Simulation summary

Within r2SCAN+U, NpO6Ti2 in C2/m is found to have a shear modulus of 71 GPa and a Young's modulus of 186 GPa.
Cu2ZnSiSe4 in I-42m was studied in r2SCAN+rVV10, where its energy of formation equals -0.47 eV/atom.
Within r2SCAN+rVV10, L21 GaNi2Ta is found to have a density of 11.88 g/cm³, an energy above competing phases of 34 meV/atom, a cohesive energy of 5.68 eV/atom and a states at Fermi level of 0.47 per eV per atom.
CuP2SbTe6 in R-3 was studied in r2SCAN+rVV10, where its net moment equals 0.00 μB/atom.
Within r2SCAN+rVV10, Ga2SSi in P-4m2 is found to have a theoretical least direct gap of 0.66 eV.
Within HSE06 hybrid DFT, Bi2S2Se in R3m is found to have a theoretical least direct gap of 1.13 eV.
Within r2SCAN meta-GGA, Cu4MgSn in F-43m is found to have a shear modulus of 64 GPa and a Young's modulus of 162 GPa.
Sr2Ni in Pnma was studied in r2SCAN meta-GGA, where its energy of formation equals 0.00 eV/atom.
Within r2SCAN+rVV10, a (10-17)-oriented surface of Gd2C (digadolinium carbide) in R-3m is found to have a work function of 2.83 eV.
O32VY15(010) surface in Cm was studied in r2SCAN meta-GGA, where its surface energy equals 1.30 J/m2.
C2GaNb3 in P6_3/mmc was studied in r2SCAN meta-GGA, where its bulk modulus equals 219 GPa.
InS3Si in P-31m (temperature: 300, carriers: electrons, doping: 19) was studied in r2SCAN meta-GGA, where its ratio of the best axis's peak power factor with electrons at 300 K by AMSET to the worst axis's at that doping equals 1.1, its peak figure of merit with electrons at 300 K for an assumed lattice equals 0.13, its electrons' deformation potential equals 3.8 eV and its electronic permittivity, as AMSET was given it equals 6.3.